Calculated properties

3R-NbS2 (R3m) (+1.5% shear strain between [11-20] and [0001]) was studied in GFN1-xTB (tight binding) (remark: doubtful: it relaxed to a cell whose proportions differ from the given one's by over 8%), where its density of states within about 0.2 eV of the Fermi level equals 1.402 states/eV per atom, its mean Fermi velocity equals 1.164 10⁵ m/s, its energy relative to the unstrained cell equals -0.210 meV/atom and its shear stress equals -0.243 GPa.